DFT results

substitutional Al on the Ga site near the interface of Al0.25Ga0.75N grown pseudomorphically on GaN(0001), interface 1: Ga-polar GaN(0001) against Al0.25Ga0.75N, site 3.6 Å into GaN with 4 N neighbours
functional: r²SCAN
remark: one site in one model; shallow levels aren't counted
stable charge state for E_F from E_V to E_C in GaN: 0.00 e